Calculated properties

With DFT (LDA), we obtain for CsSn4Bi3 in P4/mmm a density of states within about 0.2 eV of the Fermi level of 0.448 states/eV per atom.
With DFT-r2SCAN, we obtain for Li<sub>3</sub>Zn in Fm-3m an electrons' mean free path at 300 K of 4.828 nm.